NbCoNiAl [F-43m] | PBEsol+DMFT | largest screened d-shell local moment in the paramagnetic phase: 0.433 Bohr magnetons | instantaneous d-shell moment (maximum over sites): 1.717 Bohr magnetons | quasiparticle mass enhancement: 1.517
CrPt6Bi [P4/mmm] | PBEsol+DMFT | largest screened d-shell local moment in the paramagnetic phase: 3.900 Bohr magnetons | instantaneous d-shell moment (maximum over sites): 4.056 Bohr magnetons
Ni3In2Se2 [R-3m], (0001) biaxial strain, ε = +2% | PBEsol+DMFT | largest screened d-shell local moment in the paramagnetic phase: 0.082 Bohr magnetons | instantaneous d-shell moment (maximum over sites): 0.983 Bohr magnetons | quasiparticle mass enhancement: 1.317
Heusler FeCo2Ga, (001) biaxial strain, ε = +0.8% | PBEsol+DMFT | largest screened d-shell local moment in the paramagnetic phase: 2.589 Bohr magnetons | instantaneous d-shell moment (maximum over sites): 2.792 Bohr magnetons
Sr4Ni3As [Pmm2] | PBEsol+DMFT | largest screened d-shell local moment in the paramagnetic phase: 0.115 Bohr magnetons | instantaneous d-shell moment (maximum over sites): 0.916 Bohr magnetons | quasiparticle mass enhancement: 1.337
RhCo3Ni2Ga6 [I4/mmm], -1.5% biaxial strain in the (110) plane | PBEsol+DMFT | largest screened d-shell local moment in the paramagnetic phase: 0.349 Bohr magnetons | instantaneous d-shell moment (maximum over sites): 1.409 Bohr magnetons | quasiparticle mass enhancement: 1.504
Co4PdPt3 [P-6m2] | PBEsol+DMFT | largest screened d-shell local moment in the paramagnetic phase: 1.542 Bohr magnetons | instantaneous d-shell moment (maximum over sites): 1.876 Bohr magnetons | quasiparticle mass enhancement: 3.689
CrFe2Rh [I4/mmm] | PBEsol+DMFT | largest screened d-shell local moment in the paramagnetic phase: 0.910 Bohr magnetons | instantaneous d-shell moment (maximum over sites): 2.239 Bohr magnetons | quasiparticle mass enhancement: 2.004
TiMnO4 [P21/c] | PBEsol+DMFT | largest screened d-shell local moment in the paramagnetic phase: 2.931 Bohr magnetons | instantaneous d-shell moment (maximum over sites): 3.137 Bohr magnetons
Co3Al2 [R-3m], +1.6% [0001] uniaxial strain, lateral dimensions fixed | PBEsol+DMFT | largest screened d-shell local moment in the paramagnetic phase: 0.561 Bohr magnetons | instantaneous d-shell moment (maximum over sites): 1.482 Bohr magnetons | quasiparticle mass enhancement: 1.959
Hf4MoN4 [I4/m] | PBEsol+DMFT | largest screened d-shell local moment in the paramagnetic phase: 0.108 Bohr magnetons | instantaneous d-shell moment (maximum over sites): 1.693 Bohr magnetons | quasiparticle mass enhancement: 1.073
Hf8Ni4As3P [Cm], -0.75% biaxial strain in the (001) plane | PBEsol+DMFT | largest screened d-shell local moment in the paramagnetic phase: 0.057 Bohr magnetons | instantaneous d-shell moment (maximum over sites): 1.053 Bohr magnetons | quasiparticle mass enhancement: 1.078
Zr3PtNiAgAl3 [P-6] | PBEsol+DMFT | largest screened d-shell local moment in the paramagnetic phase: 0.039 Bohr magnetons | instantaneous d-shell moment (maximum over sites): 1.004 Bohr magnetons | quasiparticle mass enhancement: 1.015
Fe2Co2Cu5Au3 [Cm], (001) biaxial strain, ε = -1.5% | PBEsol+DMFT | largest screened d-shell local moment in the paramagnetic phase: 2.482 Bohr magnetons | instantaneous d-shell moment (maximum over sites): 2.692 Bohr magnetons
VMnCo4Ga2 [R-3m], R-3m site ordering, fraction of unlike pairs = 50% | PBEsol+DMFT | largest screened d-shell local moment in the paramagnetic phase: 3.344 Bohr magnetons | instantaneous d-shell moment (maximum over sites): 3.538 Bohr magnetons
V2MoTe6 [C2/m] | PBEsol+DMFT | largest screened d-shell local moment in the paramagnetic phase: 0.287 Bohr magnetons | instantaneous d-shell moment (maximum over sites): 1.932 Bohr magnetons | quasiparticle mass enhancement: 1.236